Computed values

Calculations on K2PdBr6 [Fm-3m] with r²SCAN+rVV10 yield a V$_{zz}$ at the K nucleus of 0.00 ×10²¹ V/m², a V$_{zz}$ at the Pd nucleus of 0.00 ×10²¹ V/m², a V$_{zz}$ at the Br nucleus of 54.3 ×10²¹ V/m², an electric field gradient asymmetry η at the bromine nucleus of 0.00, a Br quadrupolar coupling constant C$_Q$ (absolute value) of 405 MHz and a max. NQR freq. (Br) of 203 MHz.